Calculated properties

Task: estimate the r²SCAN result for 211 MAX phase AlNb2C.
Answer: elastic constant C11 327 GPa, elastic constant C12 106 GPa, elastic constant C13 123 GPa, elastic constant C33 311 GPa and elastic constant C44 147 GPa

Task: estimate the r²SCAN result for K2Be(SeO4)2·2H2O [P21/c].
Answer: elastic constant C44 9.1 GPa, elastic constant C55 10.6 GPa, elastic constant C66 13.7 GPa, elastic constant C15 1.9 GPa, elastic constant C25 0.1 GPa and elastic constant C35 -6.3 GPa

Task: estimate the r2SCAN+rVV10 result for C8H8O4W [Aea2].
Answer: elastic constant C44 2.7 GPa, elastic constant C55 1.9 GPa and elastic constant C66 6.4 GPa

Q: What does r2SCAN+U give for ZnTiVP3O12 [Cc]?
A: The elastic constant C11 is 206 GPa, the elastic constant C12 is 95.4 GPa, the elastic constant C13 is 109 GPa, the elastic constant C22 is 250 GPa, the elastic constant C23 is 119 GPa and the elastic constant C33 is 226 GPa.